Simulation summary

Task: estimate the r2SCAN (on a learned potential's structures, which DFT didn't relax again where its forces were small, with any size correction from that potential's own relaxations) result for tetragonal Hf<sub>3</sub>GeO<sub>8</sub> (I-42m).
Answer: interstitial Cu migration barrier along the lowest-energy path 1.138 eV

Task: estimate the r2SCAN (on a learned potential's structures, which DFT didn't relax again where its forces were small, with any size correction from that potential's own relaxations) result for tetragonal BaWO<sub>4</sub> (ion: Cu, by: interstitial, directions: 1).
Answer: interstitial Cu migration barrier along the lowest-energy path 0.521 eV

Q: What does r2SCAN (on a learned potential's structures, which DFT didn't relax again where its forces were small, with any size correction from that potential's own relaxations) give for monoclinic Sr<sub>2</sub>Ru<sub>3</sub>O<sub>8</sub> (C2/m)?
A: The interstitial Cu migration barrier along the lowest-energy path is 0.947 eV.

Q: What does r2SCAN (on a learned potential's structures, which DFT didn't relax again where its forces were small, with any size correction from that potential's own relaxations) give for K2ZrO3 (Pnma)?
A: The interstitial Cu migration barrier along the lowest-energy path is 1.037 eV.

Q: What does r2SCAN (on a learned potential's structures, which DFT didn't relax again where its forces were small, with any size correction from that potential's own relaxations) give for monoclinic HfGe<sub>2</sub>O<sub>6</sub> (C2/c) (remark: here with no correction for the supercell's size)?
A: The interstitial Cu migration barrier along the lowest-energy path is 0.44 eV.

Task: estimate the r2SCAN (on a learned potential's structures, which DFT didn't relax again where its forces were small, with any size correction from that potential's own relaxations) result for monoclinic Na<sub>2</sub>SnTeO<sub>6</sub> (P2<sub>1</sub>/c) (remark: here with no correction for the supercell's size).
Answer: interstitial Cu migration barrier along the lowest-energy path 0.514 eV

Task: estimate the r2SCAN (on a learned potential's structures, which DFT didn't relax again where its forces were small, with any size correction from that potential's own relaxations) result for tetragonal Pb<sub>2</sub>ZrTiO<sub>6</sub> (P4mm) (ion: Cu, by: interstitial, directions: 1).
Answer: interstitial Cu migration barrier along the lowest-energy path 0.91 eV

Q: What does r2SCAN (on a learned potential's structures, which DFT didn't relax again where its forces were small, with any size correction from that potential's own relaxations) give for Ba2TiO4 (P21/c)?
A: The interstitial Cu migration barrier along the lowest-energy path is 1.102 eV.

Task: estimate the r2SCAN (on a learned potential's structures, which DFT didn't relax again where its forces were small, with any size correction from that potential's own relaxations) result for InGaO<sub>3</sub> II.
Answer: interstitial Cu migration barrier along the lowest-energy path 0.205 eV

Q: What does r2SCAN+U (on a learned potential's structures, which DFT didn't relax again where its forces were small, with any size correction from that potential's own relaxations) give for triclinic AlVO<sub>4</sub> (P-1) (ion: Cu, by: interstitial, directions: 1)?
A: The interstitial Cu migration barrier along the lowest-energy path is 1.375 eV.

Q: What does r2SCAN (on a learned potential's structures, which DFT didn't relax again where its forces were small, with any size correction from that potential's own relaxations) give for thortveitite-type In<sub>2</sub>Si<sub>2</sub>O<sub>7</sub> (ion: Cu, by: interstitial, directions: 1)?
A: The interstitial Cu migration barrier along the lowest-energy path is 0.63 eV.

Q: What does r2SCAN (on a learned potential's structures, which DFT didn't relax again where its forces were small, with any size correction from that potential's own relaxations) give for Ba3Zr2O7 (I4/mmm) (remark: here with no correction for the supercell's size)?
A: The interstitial Cu migration barrier along the lowest-energy path is 0.483 eV.